Be₃WN₄ (space group #215) (carriers: holes) was studied in DFT-HSE06, where its smallest principal hole effective mass in HSE06 without spin-orbit coupling equals 0.90 m_0, its non-SOC HSE06 hole mass in the direction of largest mass equals 0.90 m_0, its assured m*_DOS,h (HSE06, no SOC) equals 3.26 m_0, its hole Fermi surface complexity factor (HSE06, no SOC) equals 6.8, its assured p-type complexity factor (non-SOC HSE06) equals 6.8 and its smallest direct gap between the top valence band and the next lower band near the valence band maximum (HSE06, no spin-orbit coupling) equals 0.00 eV.